* amorphous In-Zn oxide (In:Zn = 2:1), In atom (bonded to 6 O; to 5 O without the defect; 3.40 Å from the defect) at an O vacancy holding one H (charge +1; as H on metal; the missing O was bonded to 1 In and 2 Zn; nearest metals Zn at 1.9 Å, In at 1.9 Å, Zn at 2.4 Å, In at 3.4 Å and In at 3.5 Å): LAK on r2SCAN geometries (remark: such values missed their lab check, which had only other elements; a learned potential made the glass) quadrupole coupling C_Q of ¹¹⁵In -257 MHz
* In-Ga-Zn oxide (amorphous, 10:1:1 metal atomic ratio), In atom (bonded to 6 O; 3.31 Å from the defect) at an O vacancy with one H 3.1 Å away (charge -1; as H on metal; the missing O was bonded to 4 In; the metals nearest to the vacant site are In at 1.7 Å, In at 1.9 Å, In at 2.2 Å, In at 3.1 Å and In at 3.7 Å): r2SCAN (remark: such values missed their lab check, which had only other elements; a learned potential made the glass; it may ionize in a larger cell; metals trap two of the electrons, and in HSE06 such forms are almost never as stable as charge +1) quadrupole coupling C_Q of ¹¹⁵In 155 MHz, field-gradient asymmetry η 0.37
* amorphous oxide of In and Zn in the atomic ratio 5:1, In atom (with a share of the trapped electrons; neighbours O at 2.10, 2.17 and 2.21 Å; nearest metal In at 2.82 Å; 3.06 Å from the defect) at interstitial H (charge -1; as a hydroxyl; nearest metals In at 2.6 Å, In at 2.8 Å, In at 2.8 Å, In at 2.8 Å and In at 2.8 Å): HSE06 on r2SCAN geometries (remark: such values missed their lab check, which had only other elements; a learned potential made the glass; it may ionize in a larger cell; metals trap two of the electrons, and in HSE06 such forms are almost never as stable as charge +1; includes a lasting rearrangement of the glass; the sign means little, as η is near 1) quadrupole coupling C_Q of ¹¹⁵In 404 MHz, field-gradient asymmetry η 0.97
* amorphous In-Ga oxide (In:Ga = 2:1), In atom (bonded to 5 O; 3.45 Å from the defect) at interstitial H (charge -1; as H on metal; nearest metals In at 1.8 Å, In at 2.0 Å, In at 2.1 Å, Ga at 3.2 Å and In at 3.5 Å): r2SCAN (remark: such values missed their lab check, which had only other elements; a learned potential made the glass; usually not the lowest form at this charge) quadrupole coupling C_Q of ¹¹⁵In -350 MHz, field-gradient asymmetry η 0.37
* amorphous In-Ga-Zn oxide (In:Ga:Zn = 2:3:1), In atom (bonded to 4 O; to 5 O without the defect; 2.56 Å from the defect) at interstitial H (charge -1; as H on metal; nearest metals Zn at 1.6 Å, Zn at 1.8 Å, In at 2.6 Å, Ga at 3.1 Å and Ga at 3.4 Å): HSE06 on r2SCAN geometries (remark: such values missed their lab check, which had only other elements; a learned potential made the glass; usually not the lowest form at this charge; includes a lasting rearrangement of the glass) quadrupole coupling C_Q of ¹¹⁵In 379 MHz
* In-Ga-Zn oxide (amorphous, 3:1:1 metal atomic ratio), In atom (neighbours O at 2.11, 2.15, 2.29, 2.34 and 2.60 Å; H at 1.94 Å; nearest metal Ga at 3.38 Å; 1.94 Å from the defect) at an O vacancy holding two H (charge 0; as two H on metals; the missing O was bonded to 4 In; nearest metals In at 2.1 Å, In at 2.2 Å, In at 2.4 Å, In at 2.6 Å and In at 3.8 Å): LAK on r2SCAN geometries (remark: such values missed their lab check, which had only other elements; a learned potential made the glass; the structure isn't a minimum in HSE06) quadrupole coupling C_Q of ¹¹⁵In -247 MHz, field-gradient asymmetry η 0.78
* amorphous In-Ga-Zn oxide (In:Ga:Zn = 2:1:2), In atom (bonded to 6 O at 2.14 to 2.41 Å), defect-free, quenched sample 6: r2SCAN (remark: such values missed their lab check, which had only other elements; a learned potential made the glass) quadrupole coupling C_Q of ¹¹⁵In -143 MHz, field-gradient asymmetry η 0.85
* amorphous oxide of In and Zn in the atomic ratio 1:1, In atom (bonded to 6 O; to 5 O without the defect; 2.68 Å from the defect) (the lower in coupling of 2 such) at interstitial H (charge -1; as a hydroxyl; nearest metals Zn at 2.6 Å, Zn at 2.6 Å, In at 2.7 Å, In at 2.7 Å and Zn at 3.0 Å): HSE06 on r2SCAN geometries (remark: such values missed their lab check, which had only other elements; a learned potential made the glass; it may ionize in a larger cell; metals trap two of the electrons, and in HSE06 such forms are almost never as stable as charge +1; includes a lasting rearrangement of the glass) quadrupole coupling C_Q of ¹¹⁵In -180 MHz
* In-Ga-Zn oxide (amorphous, 3:1:2 metal atomic ratio), In atom (bonded to 6 O; 3.58 Å from the defect) at an O vacancy with one H 2.3 Å away (charge -1; as H on metal; the missing O was bonded to 3 In and 1 Ga; the metals nearest to the vacant site are Ga at 1.8 Å, In at 2.1 Å, In at 2.3 Å, In at 2.7 Å and Zn at 3.0 Å): r2SCAN (remark: such values missed their lab check, which had only other elements; a learned potential made the glass; the structure isn't a minimum in HSE06; it may ionize in a larger cell; metals trap two of the electrons, and in HSE06 such forms are almost never as stable as charge +1) quadrupole coupling C_Q of ¹¹⁵In 208 MHz, field-gradient asymmetry η 0.85
* amorphous In-Ga-Zn oxide (In:Ga:Zn = 4:1:1), In atom (bonded to 5 O; 3.15 Å from the defect) at interstitial H (charge -1; as H on metal; nearest metals Ga at 1.6 Å, In at 2.8 Å, In at 3.1 Å, In at 3.3 Å and Ga at 3.3 Å): LAK on r2SCAN geometries (remark: such values missed their lab check, which had only other elements; a learned potential made the glass; usually not the lowest form at this charge; the sign means little, as η is near 1) quadrupole coupling C_Q of ¹¹⁵In -170 MHz
* In-Ga-Zn oxide (amorphous, 3:2:1 metal atomic ratio), In atom (with a share of the trapped electrons; neighbours O at 2.05, 2.23, 2.25 and 2.27 Å; nearest metal Ga at 2.84 Å; 1.78 Å from the defect) at an O vacancy with one H 2.0 Å away (charge -1; as H on metal; the missing O was bonded to 3 In and 1 Ga; the metals nearest to the vacant site are Ga at 1.8 Å, In at 1.8 Å, In at 2.2 Å, In at 2.4 Å and Ga at 3.8 Å): HSE06 on r2SCAN geometries (remark: such values missed their lab check, which had only other elements; a learned potential made the glass; it may ionize in a larger cell; metals trap two of the electrons, and in HSE06 such forms are almost never as stable as charge +1; the sign means little, as η is near 1) quadrupole coupling C_Q of ¹¹⁵In -183 MHz, field-gradient asymmetry η 0.91
* amorphous oxide of In and Ga in the atomic ratio 1:1, In atom (bonded to 5 O; to 6 O without the defect; 3.85 Å from the defect) at an O vacancy (charge +2; the missing O was bonded to 3 In and 1 Ga; nearest metals In at 2.3 Å, Ga at 2.4 Å, In at 2.6 Å, In at 2.8 Å and In at 3.8 Å): r2SCAN (remark: such values missed their lab check, which had only other elements; a learned potential made the glass) quadrupole coupling C_Q of ¹¹⁵In 355 MHz, field-gradient asymmetry η 0.56
* amorphous oxide of In and Ga in the atomic ratio 3:1, In atom (bonded to 5 O at 2.04 to 2.20 Å), melt-quench model no. 6, without defects: r2SCAN (remark: such values missed their lab check, which had only other elements; a learned potential made the glass) quadrupole coupling C_Q of ¹¹⁵In 283 MHz, field-gradient asymmetry η 0.80
* In-Ga-Zn oxide (amorphous, 1:2:1 metal atomic ratio), In atom (bonded to 5 O and 1 H; to 5 O without the defect; 1.87 Å from the defect) at an O vacancy holding one H (charge +1; as H on metal; the missing O was bonded to 1 In and 2 Zn; nearest metals Zn at 1.9 Å, In at 1.9 Å, Zn at 1.9 Å, Ga at 3.5 Å and Ga at 3.7 Å): r2SCAN (remark: such values missed their lab check, which had only other elements; a learned potential made the glass; includes a lasting rearrangement of the glass; the sign means little, as η is near 1) quadrupole coupling C_Q of ¹¹⁵In 139 MHz, field-gradient asymmetry η 0.90
* low-density non-crystalline InGaZnO₄ (mass density 4.75 g/cm³), In atom (bonded to 5 O; to 6 O without the defect; 2.25 Å from the defect) at an O vacancy (charge +2; the missing O was bonded to 3 In and 1 Ga; nearest metals In at 2.0 Å, In at 2.2 Å, Ga at 2.4 Å, In at 2.8 Å and Zn at 3.6 Å): LAK on r2SCAN geometries (remark: such values missed their lab check, which had only other elements; a learned potential made the glass; includes a lasting rearrangement of the glass) quadrupole coupling C_Q of ¹¹⁵In -108 MHz
* amorphous In2O3, In atom (bonded to 5 O; to 6 O without the defect; 2.45 Å from the defect) at an O vacancy holding two H (charge +2; as one H on metal and a hydroxyl; the missing O was bonded to 3 In; nearest metals In at 2.2 Å, In at 2.3 Å, In at 2.4 Å, In at 3.2 Å and In at 3.2 Å): r2SCAN (remark: such values missed their lab check, which had only other elements; a learned potential made the glass) quadrupole coupling C_Q of ¹¹⁵In 237 MHz, field-gradient asymmetry η 0.46